DFT results

rhombohedral europium(II) carbonate (R3̄c)
functional: r2SCAN+rVV10
ρ: 5.02 g/cc
energy above the convex hull of competing phases: 69 meV atom⁻¹
crystal binding energy relative to isolated atoms: 6.10 eV/atom

orthorhombic WTaC (P2₁2₁2), without spin polarization
functional: r2SCAN meta-GGA
average volume per atom: 13.0 Å³/atom

CuGaBr4 (I-4)
functional: r2SCAN+rVV10
average volume per atom: 27.9 Å³/atom

Ba2CaSi2O7 (P-421m)
functional: r2SCAN meta-GGA
average volume per atom: 16.5 Å³/atom

tetragonal NbLuSr₂O₆ (I4/m)
functional: HSE06 hybrid DFT
theoretical E_gap: 4.89 eV

tetragonal Ti₂Ba₄O₅Cl₄ (P4/mmm)
functional: r2SCAN+U
net magnetic moment μ: 0.00 μ_B/atom

orthorhombic RuTeSe (Pmn2₁)
functional: HSE06 hybrid DFT
theoretical E_gap: 1.29 eV

tetragonal V₂LiF₆ (P4₂/mnm)
functional: a test of r2SCAN+U's magnetic order (no splitting calculated)
average altermagnetic spin splitting (HSE06): 0.000 eV